Computed values

Task: estimate the r2SCAN+rVV10 result for the reaction BH3(g) → BH2* + H* (dissociative adsorption) at the two atoms of one dimer (bare Si and bare Si) on bare Si(001)-2×1 surface with one Sb atom buried just below the reaction site (lateral cell area of 2.36 nm²).
Answer: transition-state interatomic distance of the B–Si bond made in the reaction 1.96 angstrom, transition-state interatomic distance of the H–Si bond made in the reaction 1.52 angstrom, TS bond length of the B–H bond that is cleaved 1.97 angstrom and lower bound on the imaginary vibrational wavenumber of the transition state 250 cm^-1

Q: What does r2SCAN+rVV10 give for the reaction BCl3 → BCl2* + Cl* (opening one of the surface's Si-Si bonds) on Si(100)-(2×1), with one H on each dimer atom (1.18 nm² cell)?
A: The dTS(B–Si) of the bond formed in the reaction is 2.92 angstrom, the dTS(Cl–Si) of the bond formed in the reaction is 2.17 angstrom, the dTS(B–Cl) of the bond cleaved in the reaction is 2.60 angstrom, the Si-Si distance at the transition state, for a bond that the reaction breaks is 2.79 angstrom and the lower bound on the magnitude of the imaginary vibrational frequency at the transition state is 167 cm^-1.